orthorhombic Tl$_{5}$MnCl$_{8}$ in Cmmm, no. 65
functional: r2SCAN+U+rVV10
Bader partial charge averaged over Tl sites: 0.75 e
Bader partial charge averaged over Mn sites: 1.62 e
Bader partial charge averaged over Cl sites: -0.67 e

monoclinic C$_{17}$H$_{11}$NO in Pc, no. 7
functional: r2SCAN+rVV10
Bader partial charge averaged over C sites: 0.10 e
Bader partial charge averaged over H sites: 0.06 e
Bader partial charge averaged over O sites: -1.15 e
Bader partial charge averaged over N sites: -1.29 e

trigonal BiSb$_{2}$ in P$\bar{3}$m1, no. 164
functional: r2SCAN+rVV10
Bader partial charge averaged over Bi sites: 0.11 e
Bader partial charge averaged over Sb sites: -0.05 e

triclinic CuCoBrCl$_{3}$ in P1, no. 1
functional: r2SCAN+U+rVV10
Bader partial charge averaged over Cu sites: 0.94 e
Bader partial charge averaged over Co sites: 1.21 e
Bader partial charge averaged over Br sites: -0.46 e
Bader partial charge averaged over Cl sites: -0.57 e